DFT results

| Crystal | System | Method | Remark | Result |
|---|---|---|---|---|
| cubic BN | point defect Si(N) | HSE06 | this charge state isn't settled | dNN(Si–B) at q = -1 1.78 Å; magnitude of the Si displacement from its lattice site for defect charge -1 0.00 Å |
| zinc-blende BP | point defect Si(i) | DD-RSH-CAM | - | dNN(Si–B) at q = 0 1.87 Å |